Simulation summary

Task: estimate the HSE result for monoclinic Pt3Si (platinum silicide) [C2/m].
Answer: density of states within about 0.4 eV of the Fermi energy 0.197 states/eV per atom

Task: estimate the GGA-PBEsol result for the Ta_Zr defect in cubic Zr4Ru7Si6 (zirconium ruthenium silicide) [Im-3m] (1 in 8).
Answer: density of states within about 0.4 eV of the Fermi energy 0.650 states/eV per atom

Q: What does r²SCAN+rVV10 give for monoclinic ordered Al1.5Ga0.5Te5 [Cm]?
A: The crystal density is 5.155 g/cm^3, the average nearest-neighbor distance is 2.669 Å, the lattice parameter a is 16.05 Å, the length of lattice vector b is 4.171 Å, the c lattice constant is 13.73 Å and the lattice parameter β (conventional cell) is 90.37 degrees.

Q: What does GGA-PBEsol give for rhombohedral Pb3Sn2Se4Te [R3m]?
A: The shear modulus (VRH average) is 30.19 GPa, the Young's modulus E in the Hill approximation is 75.88 GPa, the elastic tensor component C11 is 90.56 GPa, the elastic tensor component C12 is 25.17 GPa, the elastic tensor component C13 is 40.41 GPa and the elastic tensor component C33 is 74.62 GPa.

Task: estimate the GGA-PBEsol result for rhombohedral Mg-Sc-Hf compound MgSc2Hf [R-3m].
Answer: minimum optical phonon frequency ω_min at the Γ point (imaginary modes negative) 75.35 cm⁻¹

Task: estimate the HSE result for orthorhombic Na5Co2S4Br [Imm2].
Answer: theoretical maximum gap around the Fermi energy 3.579 eV, theoretical E_LUMO − E_HOMO 3.579 eV and largest local spin magnetic moment μ_spin 2.542 μ_B

Q: What does mTASK give for a (110) thin film of Ba-Ag compound Ba3Ag5 (about 9 Å thick)?
A: The density of states within about 0.2 eV of the Fermi energy is 0.386 states/eV per atom.

Task: estimate the HSE result for the Li_Mn defect in cubic Mn-Al compound MnAl [Pm-3m] (1 in 16).
Answer: density of states within about 0.4 eV of the Fermi energy 0.285 states/eV per atom, DOS spin polarization near E_F -45.81 %, net spin magnetic moment per cell 55.14 μ_B and largest local spin magnetic moment μ_spin 4.014 μ_B

Q: What does PET-OMat-S (machine-learned potential) give for tetragonal Li-Zn-Sc-Ni compound Li3ZnSc8Ni4 [I4/mmm]?
A: The shear modulus (VRH average) is 31.12 GPa, the Young's modulus E in the Hill approximation is 78.97 GPa, the frequency of the highest optical mode at Γ in the computed cell is 355.3 cm⁻¹, the energy relative to the composition-weighted average of LiSc2Ni and ZnSc2Ni in their P4/mmm forms is 2.501 meV/atom, the Poisson's ratio (Voigt–Reuss–Hill average) is 0.269 and the aggregate compressional wave velocity V_P is 5.034 km s⁻¹.

Q: What does r²SCAN+rVV10 give for Bi substituting for Se in Ag3NO3Se [R3c] (1 in 4)?
A: The net spin magnetic moment per cell is 1 μ_B and the largest local spin magnetic moment μ_spin is 0.142 μ_B.

Task: estimate the r²SCAN result for rhombohedral BaBiO3.
Answer: theoretical maximum gap around the Fermi energy 0.335 eV and theoretical E_LUMO − E_HOMO 0.335 eV

Q: What does GGA-PBEsol give for orthorhombic Ta2Nb3VGe4 (tantalum niobium vanadium germanide) [Amm2]?
A: The heat of formation is -0.42 eV per atom.